Simulation summary

formula & space group & case & functional & density of states within about 0.4 eV of the Fermi level [states/eV per atom] \\
\hline
Nb1 O4 W1 & P21/c & - & PW91 & 0.943 \\
N7 Nb6 Ta1 & R-3 & pressure: 9 GPa & r2SCAN+SOC & 0.388 \\